Simulation summary

[r²SCAN+rVV10] AlBa2CrTe5 (Cmc21, orthorhombic): magnetization M = 0.00 Bohr magnetons per atom
[r²SCAN+rVV10] Am5S6 (C2/m): magnetization M = 3.00 Bohr magnetons per atom
[r²SCAN] O9PoSb3 (Cmcm, orthorhombic): magnetization M = 0.00 Bohr magnetons per atom
[r²SCAN+rVV10] AgCl8K2Pu (P2/m, monoclinic): magnetization M = 0.25 Bohr magnetons per atom
[r²SCAN] NbTi3Zn (C2/m, monoclinic): magnetization M = 0.00 Bohr magnetons per atom
[r²SCAN+U] Cs2CuF6Hg (I4/mmm, tetragonal): magnetization M = 0.10 Bohr magnetons per atom
[r²SCAN+U] Ni(VO)2(PO4)2·4H2O (I4/m): magnetization M = 0.15 Bohr magnetons per atom
[r²SCAN+U] AcCoO4Sr (Ama2, orthorhombic): magnetization M = 0.29 Bohr magnetons per atom
[r²SCAN] Ba8Ga2In3 (Cmmm, orthorhombic): magnetization M = 0.17 Bohr magnetons per atom
[r²SCAN] Eu2Li6P5 (I4/mmm, tetragonal): magnetization M = 1.01 Bohr magnetons per atom
[r²SCAN] ScCo12B6 (R-3m): magnetization M = 0.51 Bohr magnetons per atom
[r²SCAN] AlFe2Hf (P4/mmm, tetragonal): magnetization M = 0.00 Bohr magnetons per atom